- monoclinic Tl2PoTe3 in C2/m: r²SCAN compression modulus 24 GPa